- lanthanum telluride La3Te4 (space group No. 220), structure optimized with r2SCAN: HSE06 + Boltzmann transport with a constant mean free path (remark: the same calculation in r2SCAN missed its lab check; without dispersion, so weakly bound layers or chains may lie too far apart) apparent carrier conc. n_Hall at 295 K (from magnitude of avg. RH) 0.440 ×10²² cm⁻³, Hall mobility per nanometre of carrier mean free path (T = 295 K) 4.89 cm²/Vs
- L12 Ag3Mg, structure optimized with r2SCAN: PBEsol + Boltzmann transport with a constant mean free path (remark: the same calculation in r2SCAN missed its lab check) apparent carrier conc. n_Hall at 295 K (from magnitude of avg. RH) 17.2 ×10²² cm⁻³, Hall mobility per nanometre of carrier mean free path (T = 295 K) 0.418 cm²/Vs
- ZrNi2Si2 (space group I4/mmm), r2SCAN structure: HSE06 + Boltzmann transport with a constant mean free path (remark: the same calculation in r2SCAN missed its lab check) apparent carrier conc. n_Hall at 295 K (from magnitude of avg. RH) 8.76 ×10²² cm⁻³, Hall mobility per nanometre of carrier mean free path (T = 295 K) 0.728 cm²/Vs
- As6Ge6Na (space group No. 12), structure optimized with r2SCAN, axes chosen so that a > c > b: LAK + Boltzmann transport with a constant mean free path (remark: the same calculation in r2SCAN missed its lab check; so anisotropic that a polycrystal's value can lie far from the mean) apparent carrier conc. n_Hall at 295 K (from magnitude of avg. RH) 0.610 ×10²² cm⁻³, Hall mobility per nanometre of carrier mean free path (T = 295 K) 2.75 cm²/Vs
- LaAg2 intermetallic (space group No. 74), structure optimized with r2SCAN, axes chosen so that c > b > a: r²SCAN + Boltzmann transport with a constant mean free path (remark: this method missed its lab check; the bands' parts of the mean Hall coefficient nearly cancel, so unequal scattering could change even its sign) apparent carrier conc. n_Hall at 295 K (from magnitude of avg. RH) 9.01 ×10²² cm⁻³, Hall mobility per nanometre of carrier mean free path (T = 295 K) 0.461 cm²/Vs
- Ti6Si2B (space group P-62m), r2SCAN structure: HSE06 + Boltzmann transport with a constant mean free path (remark: the same calculation in r2SCAN missed its lab check; so anisotropic that a polycrystal's value can lie far from the mean) apparent carrier conc. n_Hall at 295 K (from magnitude of avg. RH) 1.19 ×10²² cm⁻³
- LiCaGe2 (space group Pnma), r2SCAN structure, axes b < a < c: r²SCAN + Boltzmann transport with a constant mean free path (remark: this method missed its lab check; so anisotropic that a polycrystal's value can lie far from the mean) apparent carrier conc. n_Hall at 295 K (from magnitude of avg. RH) 0.845 ×10²² cm⁻³, Hall mobility per nanometre of carrier mean free path (T = 295 K) 2.54 cm²/Vs
- lithium palladium antimonide Li2PdSb (space group No. 216), structure optimized with r2SCAN: HSE06 + Boltzmann transport with a constant mean free path (remark: the same calculation in r2SCAN missed its lab check) apparent carrier conc. n_Hall at 295 K (from magnitude of avg. RH) 2.46 ×10²² cm⁻³, Hall mobility per nanometre of carrier mean free path (T = 295 K) 2.16 cm²/Vs
- Hf5Sn4 intermetallic (space group No. 193), structure optimized with r2SCAN: LAK + Boltzmann transport with a constant mean free path (remark: the same calculation in r2SCAN missed its lab check; so anisotropic that a polycrystal's value can lie far from the mean) apparent carrier conc. n_Hall at 295 K (from magnitude of avg. RH) 2.42 ×10²² cm⁻³, Hall mobility per nanometre of carrier mean free path (T = 295 K) 1.14 cm²/Vs
- lanthanum osmium carbide La7Os4C9 (space group No. 12), structure optimized with r2SCAN, axes chosen so that a > c > b: LAK + Boltzmann transport with a constant mean free path (remark: the same calculation in r2SCAN missed its lab check) apparent carrier conc. n_Hall at 295 K (from magnitude of avg. RH) 0.676 ×10²² cm⁻³, Hall mobility per nanometre of carrier mean free path (T = 295 K) 1.43 cm²/Vs
- high-pressure monoclinic NbS3, r2SCAN-optimized geometry with lattice parameters b < a < c: LAK + Boltzmann transport with a constant mean free path (remark: the same calculation in r2SCAN missed its lab check; without dispersion, so weakly bound layers or chains may lie too far apart; so anisotropic that a polycrystal's value can lie far from the mean; numerically unsure, as it hardly conducts in one direction) apparent carrier conc. n_Hall at 295 K (from magnitude of avg. RH) 0.384 ×10²² cm⁻³
- K2SnBi (space group Pbcm), r2SCAN structure, axes c < a < b: HSE06 + Boltzmann transport with a constant mean free path (remark: the same calculation in r2SCAN missed its lab check; without dispersion, so weakly bound layers or chains may lie too far apart; this method found a gap on its coarse mesh, which may be false; so anisotropic that a polycrystal's value can lie far from the mean; numerically unsure, as it hardly conducts in one direction) apparent carrier conc. n_Hall at 295 K (from magnitude of avg. RH) 0.0207 ×10²² cm⁻³
- nickel indium nitride Ni3InN (space group No. 221), structure optimized with r2SCAN: HSE06 + Boltzmann transport with a constant mean free path (remark: the same calculation in r2SCAN missed its lab check) apparent carrier conc. n_Hall at 295 K (from magnitude of avg. RH) 0.935 ×10²² cm⁻³, Hall mobility per nanometre of carrier mean free path (T = 295 K) 3.23 cm²/Vs
- PtAg3 intermetallic (space group No. 221), structure optimized with r2SCAN: PBEsol + Boltzmann transport with a constant mean free path (remark: the same calculation in r2SCAN missed its lab check) apparent carrier conc. n_Hall at 295 K (from magnitude of avg. RH) 8.94 ×10²² cm⁻³, Hall mobility per nanometre of carrier mean free path (T = 295 K) 0.690 cm²/Vs
- ScOs2 (space group P63/mmc), r2SCAN structure: HSE06 + Boltzmann transport with a constant mean free path (remark: the same calculation in r2SCAN missed its lab check; so anisotropic that a polycrystal's value can lie far from the mean) apparent carrier conc. n_Hall at 295 K (from magnitude of avg. RH) 20.2 ×10²² cm⁻³, Hall mobility per nanometre of carrier mean free path (T = 295 K) 0.266 cm²/Vs
- Lu2Ir3Si5 (space group Ibam), r2SCAN structure, axes c < a < b: PBEsol + Boltzmann transport with a constant mean free path (remark: the same calculation in r2SCAN missed its lab check) apparent carrier conc. n_Hall at 295 K (from magnitude of avg. RH) 1.54 ×10²² cm⁻³, Hall mobility per nanometre of carrier mean free path (T = 295 K) 1.43 cm²/Vs
- epsilon-H2Hf (space group No. 139), structure optimized with r2SCAN: r²SCAN + Boltzmann transport with a constant mean free path (remark: this method missed its lab check; the bands' parts of the mean Hall coefficient nearly cancel, so unequal scattering could change even its sign) apparent carrier conc. n_Hall at 295 K (from magnitude of avg. RH) 1.60 ×10²² cm⁻³, Hall mobility per nanometre of carrier mean free path (T = 295 K) 2.09 cm²/Vs
- Lu4B3C4 (space group P-1), r2SCAN structure, axes a < b < c: PBEsol + Boltzmann transport with a constant mean free path (remark: the same calculation in r2SCAN missed its lab check; the mean Hall coefficient's sign depends on the scattering that is assumed; so anisotropic that a polycrystal's value can lie far from the mean) apparent carrier conc. n_Hall at 295 K (from magnitude of avg. RH) 3.84 ×10²² cm⁻³, Hall mobility per nanometre of carrier mean free path (T = 295 K) 0.686 cm²/Vs
- AuTl2 intermetallic (space group No. 140), structure optimized with r2SCAN: LAK + Boltzmann transport with a constant mean free path (remark: the same calculation in r2SCAN missed its lab check) apparent carrier conc. n_Hall at 295 K (from magnitude of avg. RH) 2.58 ×10²² cm⁻³, Hall mobility per nanometre of carrier mean free path (T = 295 K) 1.35 cm²/Vs
- Pd3Pb2As (space group Cmc21), r2SCAN structure, axes c < b < a: r²SCAN + Boltzmann transport with a constant mean free path (remark: this method missed its lab check) apparent carrier conc. n_Hall at 295 K (from magnitude of avg. RH) 1.77 ×10²² cm⁻³, Hall mobility per nanometre of carrier mean free path (T = 295 K) 1.46 cm²/Vs
- KNi2In9 intermetallic (space group No. 191), structure optimized with r2SCAN: PBEsol + Boltzmann transport with a constant mean free path (remark: the same calculation in r2SCAN missed its lab check) apparent carrier conc. n_Hall at 295 K (from magnitude of avg. RH) 6.22 ×10²² cm⁻³, Hall mobility per nanometre of carrier mean free path (T = 295 K) 0.454 cm²/Vs
- Pd8In2Se (space group P4/mmm), r2SCAN structure: LAK + Boltzmann transport with a constant mean free path (remark: the same calculation in r2SCAN missed its lab check) apparent carrier conc. n_Hall at 295 K (from magnitude of avg. RH) 2.14 ×10²² cm⁻³, Hall mobility per nanometre of carrier mean free path (T = 295 K) 1.18 cm²/Vs
- gamma-CMo, structure optimized with r2SCAN: r²SCAN with spin–orbit coupling + Boltzmann transport with a constant mean free path (remark: the same calculation in r2SCAN missed its lab check) apparent carrier conc. n_Hall at 295 K (from magnitude of avg. RH) 1.34 ×10²² cm⁻³, Hall mobility per nanometre of carrier mean free path (T = 295 K) 2.68 cm²/Vs
- BaNb4O6 (space group P4/mmm), r2SCAN structure: r²SCAN + Boltzmann transport with a constant mean free path (remark: this method missed its lab check; the bands' parts of the mean Hall coefficient nearly cancel, so unequal scattering could change even its sign) apparent carrier conc. n_Hall at 295 K (from magnitude of avg. RH) 7.48 ×10²² cm⁻³, Hall mobility per nanometre of carrier mean free path (T = 295 K) 0.348 cm²/Vs